HSE06+D3(BJ) gives C₂H₉N₁₁O₈ (C2/c, monoclinic) (under an applied pressure of 2 GPa) an electron effective mass of 4.61 m_e.

DFT (r2SCAN) gives Ca3YNP2 (Immm) an electron effective mass of 0.29 m_e.

DFT (r2SCAN) predicts that Ga₂Sc₂YN₅ (R3m, rhombohedral) (constrained to the YSc₂In₂N₅ lattice) has an electron effective mass of 0.49 m_e.

DFT-PBEsol gives Hf₂CN₄ (P3̄m1, trigonal) an electron effective mass of 1.08 m_e.

DFT-PBEsol gives SnSrP₂O₈ (C2/m, monoclinic) an electron effective mass of 0.64 m_e.

r2SCAN+D3(BJ) gives S (C2/c, monoclinic) (strained +1.5% in shear between [010] and [001]) an electron effective mass of 0.46 m_e.

DFT (r2SCAN) predicts that AgKC₂ (P4₂/mmc, tetragonal) has an electron effective mass of 0.37 m_e.

r2SCAN+rVV10+SOC gives Cd₂Pb₄O₄BrCl₃ (P1, triclinic) ((010)-plane biaxial strain: +1.5%, cell clamped out of plane) an electron effective mass of 0.52 m_e.

GLLB-SC predicts that a freestanding sheet of InSiTe₃ (-1.5% in-plane biaxial strain) has an electron effective mass of 0.35 m_e.

DFT-PBEsol gives AgAsF₄ (Pmn2₁, orthorhombic) an electron effective mass of 0.78 m_e.

DFT-PBEsol predicts that ThK₄Se₄ (C2/m, monoclinic) has an electron effective mass of 0.44 m_e.

r2SCAN+D4 gives C₁₈H₄Cl₄As₄S₄ (P1̄, triclinic) (+3% strain along the [001] axis, no transverse cell relaxation) (remark: doubtful) an electron effective mass of 3.41 m_e.

r2SCAN+rVV10 predicts that B2PAs (I-42d) has an electron effective mass of 0.29 m_e.

TASK gives W₂ZnY₂Pb₂O₁₂ (R3̄, rhombohedral) (under biaxial strain of +1% in the (0001) plane) (remark: doubtful) an electron effective mass of 2.37 m_e.

DFT (r2SCAN) predicts that Sr6N2BiAs (Fm-3m) has an electron effective mass of 0.25 m_e.

DFT-PBEsol gives CdS (R3m, rhombohedral) (+3% axial strain in the [11̄00] direction) an electron effective mass of 0.12 m_e. Experiment gives unstrained CdS (wurtzite, zincblende) an electron mass of 0.21 m_e (300 K).